First-principles data

crystal	space group	functional	result
MnSnO4	P2/c, No. 13	r²SCAN+rVV10	computed band gap 1.87 eV
double perovskite barium lutetium tantalate	-	HSE06 hybrid DFT	computed least direct gap 5.07 eV; density 8.19 g/cm³; energy above competing phases -75 meV/atom
Cs3Sb2I9	P-3m1	DFT (PBE)	formation energy -0.92 eV/atom
Sr3Be2O5	P21/c	HSE06 hybrid DFT	computed band gap 5.41 eV
AgHgMnCl5	Cc, No. 9	r²SCAN+rVV10	spin polarisation of a current along its best direction 0.0 %; largest altermagnetic splitting 0.00 eV; mean altermagnetic splitting 0.000 eV; lead of the best altermagnetic order over the best other -0.4 meV per magnetic atom
NaCuBr2	R-3m, No. 166	DFT (PBE)	bulk modulus 12 GPa
hexagonal elpasolite Cs2NaCrF6	-	DFT (PBE)	formation energy -2.82 eV/atom
Ta2CuSnAs4	I-42m, No. 121	r2SCAN meta-GGA	net magnetic moment 0.00 μB/atom